DFT results

[r2SCAN+rVV10] shorted capacitor of wurtzite Al0.67Sc0.33N (0001) on Pt(111) and under Al(111), 8 cation planes thick, ordered alloy with zigzag chains of the rarer cation, fcc Pt and fcc Al strained to fit the film, abrupt single-domain model, polarized away from the top interface (remark: the same calculation in HSE06 missed its lab check; an electrode reconstructed): electron barrier (interface that the polarization points away from) = 1.07 eV, electron barrier (interface that the polarization points toward) = 2.26 eV, hole barrier (interface that the polarization points away from) = 2.39 eV, hole barrier (interface that the polarization points toward) = 1.20 eV
[transition-state theory on r2SCAN+rVV10] amorphous SiO2 film surface with an areal OH density of 4.1/nm², reaction O-[C3H9Si]* + ZrCl4 → O-ZrCl3* + [C3H9Si]Cl at a full inhibitor layer of (dimethylamino)trimethylsilane (bound by SiMe3(NMe2) + H* → SiC3H9* + C2H7N; 2.8 per nm²), less one molecule per cell,, cell footprint 1.45 nm², gas pressure set to 10 Pa (remark: not checked against measurements; one patch of a glass that a learned potential made; the slab has a lower form; with estimated vibrations): log10 of the net rate per site in s⁻¹, ignoring competing reactions (150 °C) = -9.1, log10 of the net rate per site in s⁻¹, ignoring competing reactions (250 °C) = -7.4, log10 of the net rate per site in s⁻¹, ignoring competing reactions (350 °C) = -6.3